DFT results

* Ga dangling bond with two As and one O back-bond near the Al2O3/Ga-terminated GaAs(001) interface, 0.5 Å into the GaAs from interface 2, the lower cation-terminated (001) face of GaAs against Al2O3, total charge +1, reaction: Ga-H + H in a bond of the channel → bare Ga + H2: DFT (r2SCAN) (remark: one path at one site in one model; the bonds that change differ from those named; not checked against measurements) saddle-point energy referenced to the lone neutral dangling bond, a free H2 molecule and a hole at the GaAs VBM 0.64 eV, final-state energy EFS measured from the separated neutral dangling bond, gas-phase H2 and hole at the top of the GaAs valence band -0.46 eV